ThHfTe5 [P21/m, no. 11] by hybrid DFT (HSE06) => calculated lowest direct bandgap 1.04 eV
MgV2F6 [P1, no. 1] by r2SCAN+U => ΔEf -3.25 eV per atom
Mn2FeO4Br [P4/nmm, no. 129] by DFT-PBE => average volume per atom 17.1 Å3/atom
Th2Fe12Co3Ga2 [R-3m, no. 166] by DFT (r2SCAN) => average volume per atom 14.2 Å3/atom
AlCrO3 [R32, no. 155], element: Cr by PBEsol+U+V => mean linear-response U 6.42 eV, mean extended Hubbard parameter V for metal–ligand pairs (linear response) 0.95 eV, d-projected weight at the valence-band maximum (VBM) within PBEsol+U+V 17 %
NaLi2BeAlS4 [C2/m, no. 12] by r2SCANh => calculated lowest direct bandgap 4.33 eV, density 1.95 g/cm³, formation energy with respect to competing phases 82 meV/atom
Ca2SBr2 [P-3m1, no. 164] by r2SCAN+rVV10 => average volume per atom 28.1 Å3/atom
La7Pt3 [P63mc, no. 186] by DFT-PBE => net spin moment 0.00 μB/atom
AgB5S8 [Imm2, no. 44] by hybrid DFT (HSE06) => calculated energy band gap 2.17 eV
LuAgSn [P63mc, no. 186], (10-12) surface plane by DFT (r2SCAN) => surface formation energy 1.16 J/m^2
Rb2NaGaBi2 [Ibam, no. 72] by DFT-PBE => net spin moment 0.00 μB/atom
CsCr5Se8 [C2/m, no. 12] by DFT (r2SCAN) (remark: the magnetic order is undecided) => maximum atomic magnetic moment μ_max 2.96 μB, volume magnetization μ0M 0.56 T, min(E_non-FM) − EFM 1 meV per magnetic atom